TaNb2V3N6 in Amm2; DFT-PBE (remark: doubtful: it includes the strain energy of another functional's geometry); energy of formation: -1.05 eV per atom
TaWS4 in Pmma; optB88-vdW (remark: doubtful: it includes the strain energy of another functional's geometry); energy of formation: -1.16 eV per atom
ReSTe in F-43m; DFT-PBE (remark: doubtful: it includes the strain energy of another functional's geometry); energy of formation: -0.41 eV per atom
CoRu2Si6 in Immm; DFT-PBEsol; energy of formation: -0.47 eV per atom
CdIn in P4/nmm; PW91; energy of formation: 0.01 eV per atom
NiFe in P-6m2; DFT-PBEsol; energy of formation: 0.01 eV per atom
ordered W0.5Mo0.5N in P6_3/mmc; DFT (LDA); energy of formation: -0.71 eV per atom
cubic BAs; PBE+D3 (remark: doubtful: it includes the strain energy of another functional's geometry); energy of formation: -0.03 eV per atom
CuSn4 in Ccce; DFT-PBEsol; energy of formation: -0.02 eV per atom
WNbO4 in Cmmm; DFT-PBEsol; energy of formation: -2.26 eV per atom
Ga6Te2SeS3, sheet; rSCAN (remark: doubtful: it includes the strain energy of another functional's geometry); energy of formation: -0.63 eV per atom
WMo2 in Fmmm; DFT-PBEsol; energy of formation: 0.00 eV per atom
Ti2IrNiSi2 in P2_1/m; MACE-MPA-0 (machine-learned potential); energy of formation: -0.93 eV per atom
Y2LuScO6 in R3; SevenNet-l3i5 (machine-learned potential); energy of formation: -3.49 eV per atom
Ba2TaSnO6 in P4/mmm; DFT (r2SCAN); energy of formation: -2.83 eV per atom
Cs2AgBiI4Br2 in I4/mmm; rSCAN (remark: doubtful: it includes the strain energy of another functional's geometry); energy of formation: -1.21 eV per atom
AgInSe2 in P3m1; DFT-PBEsol; energy of formation: -0.30 eV per atom [experimental value: AgInSe2 (I-42d): formation enthalpy = -241.8 kJ/mol]
NiS in Fm-3m; DFT (LDA) (remark: doubtful: it includes the strain energy of another functional's geometry); energy of formation: -0.41 eV per atom [experimental value: NiS (phase not stated): formation enthalpy = -20.4 kcal/mol, or -0.442 eV/atom (291 K, precipitated solid)]
PbSn4Se5 in I4/mmm; DFT-PBE (remark: doubtful: it includes the strain energy of another functional's geometry); energy of formation: -0.44 eV per atom
Ba6SiGeO10 in I-42m; DFT-PBEsol; energy of formation: -2.76 eV per atom
ZnSc2S4 in Fd-3m; MACE-MPA-0 (machine-learned potential); energy of formation: -1.60 eV per atom
HfVS4 in P2/m; DFT-PBE (remark: doubtful: it includes the strain energy of another functional's geometry); energy of formation: -1.22 eV per atom
Al5GaPAs2Sb3 in Pm; PET-OMat-S (machine-learned potential); energy of formation: -0.28 eV per atom
PdPt3Ge2Si2 in Cc; PET-OMAD-S (machine-learned potential); energy of formation: -0.62 eV per atom